rhombohedral Li6CdPb intermetallic [R-3m] by r2SCAN+rVV10 → magnetization M 0.0 μB/atom